Task: estimate the r²SCAN+rVV10 result for the band of the Ge-Si stretch of SiH3 bonded to Ge (mixed with the motion of the slab's own bonds; one mode per cell) at the reacting site after the step Si2H6(g) → SiH3* + SiH3* (at neighbouring atoms of two dimers in one row (bare Si and bare Ge)) on otherwise hydrogen-saturated 2×1 silicon (001) surface (2.4 nm² surface cell) (remark: the product may have lower forms).
Answer: average interatomic distance in the bonds that stretch 2.373 Å and Cartesian harmonic force constant k coupling the two atoms along their bond 8.5 eV/Å²

Q: What does r²SCAN+rVV10 give for the band of the antisymmetric Si-N stretch of NH bonded to two Si (one mode per cell) at the reacting site after the step N-H* + SiMe3Cl → N-SiMe2Cl* + CH4 on β-Si3N4(0001) with 6.0 NH2 and 6.0 NH per nm² (1.5 nm² cell) (remark: the product may have lower forms)?
A: The average interatomic distance in the bonds that stretch is 1.706 Å, the Cartesian harmonic force constant k coupling the two atoms along their bond is 21.3 eV/Å² and the share of the assigned vibration in the band is 70 %.